Calculated properties

Crystal	Case	Theory	Remark	Result
Mg(C<sub>3</sub>H<sub>2</sub>O<sub>4</sub>)(OH)(H<sub>2</sub>O)<sub>3</sub>⁻ (aq)	octahedral, singlet, ligand bound by 2 carboxyl O; ligand, in any protonation state: malonate	ωB97M-V/SMD//B3LYP-D4 with 12 explicit outer waters	-	total intrinsic atomic orbital charge on the outer waters -0.35 e
non-crystalline In-Zn oxide of metal composition In:Zn = 1:5	O atom (neighbours Zn at 1.88 Å (which has 4 O), Zn at 1.99 Å (5 O), Zn at 2.03 Å (5 O), Zn at 2.13 Å (5 O)), defect-free, quenched sample 4, 1 eV broadening, energy scale calibrated to ZnO's measured peak	r2SCAN with half a core hole	not checked against measurements; a learned potential made the glass	peak cross-section of the O K-edge absorption (1st of 3 peaks) 1.01 Mb; peak cross-section of the O K-edge absorption (2nd of 3 peaks) 0.82 Mb; peak cross-section of the O K-edge absorption (3rd of 3 peaks) 0.83 Mb